First-principles data

We ran at 0 K, r²SCAN on NaVMoO6 in P1, No. 1 and found that its largest clamped Pockels coefficient r is 53.54 pm/V, its clamped n³r in the best direction is 656.4 pm/V and its largest clamped n³r over the permittivity along the field is 22.40 pm/V.
We ran at 0 K, r²SCAN on YGaO3 in R3c, No. 161 and found that its largest clamped Pockels coefficient r is 2.89 pm/V, its clamped n³r in the best direction is 25.4 pm/V and its largest clamped n³r over the permittivity along the field is 1.11 pm/V.
We ran at 0 K, r²SCAN on potassium bromate (KBrO3) in R3m, No. 160 and found that its largest clamped Pockels coefficient r is 4.02 pm/V, its clamped n³r in the best direction is 16.1 pm/V and its largest clamped n³r over the permittivity along the field is 2.85 pm/V.
When KVW3O12 in P1 is calculated with at 0 K, r²SCAN, the largest clamped Pockels coefficient r is 26.84 pm/V, the clamped n³r in the best direction is 267.9 pm/V and the largest clamped n³r over the permittivity along the field is 8.45 pm/V.
We ran at 0 K, r²SCAN on potassium cyanate (KOCN) in R3m, No. 160 and found that its largest clamped Pockels coefficient r is 1.10 pm/V, its clamped n³r in the best direction is 3.1 pm/V and its largest clamped n³r over the permittivity along the field is 0.88 pm/V.
We ran at 0 K, r²SCAN on Na2TiTeO6 in R3, No. 146 and found that its largest clamped Pockels coefficient r is 4.86 pm/V, its largest clamped n³r is 38.7 pm/V and its clamped n³r over the permittivity along the field in the best direction is 3.26 pm/V.
We ran at 0 K, r²SCAN+rVV10 on LiCaBiSe3 in Cm and found that its largest clamped Pockels coefficient r is 296.42 pm/V, its largest clamped n³r is 18244.8 pm/V and its clamped n³r over the permittivity along the field in the best direction is 117.27 pm/V.
When SrSnGeSe4 in Cc, No. 9 is calculated with at 0 K, r²SCAN+rVV10, the largest clamped Pockels coefficient r is 12.34 pm/V, the clamped n³r in the best direction is 295.3 pm/V and the largest clamped n³r over the permittivity along the field is 14.69 pm/V.
We ran at 0 K, r²SCAN on Ag2ZnGeS4 in I-42m and found that its largest clamped Pockels coefficient r is 2.95 pm/V, its largest clamped n³r is 50.8 pm/V and its clamped n³r over the permittivity along the field in the best direction is 5.24 pm/V.
When half-Heusler LiCdP is calculated with at 0 K, r²SCAN, the largest clamped Pockels coefficient r is 8.16 pm/V, the largest clamped n³r is 228.8 pm/V and the clamped n³r over the permittivity along the field in the best direction is 13.87 pm/V.
We ran at 0 K, r²SCAN+rVV10 on K3MoOHS4 in Pmn21 and found that its largest clamped Pockels coefficient r is 2.10 pm/V, its clamped n³r in the best direction is 14.8 pm/V and its largest clamped n³r over the permittivity along the field is 2.46 pm/V.
We ran at 0 K, r²SCAN on Cs3VO(CO3)(O2)2 in Cm, No. 8 and found that its largest clamped Pockels coefficient r is 6.45 pm/V, its largest clamped n³r is 28.2 pm/V and its clamped n³r over the permittivity along the field in the best direction is 3.66 pm/V.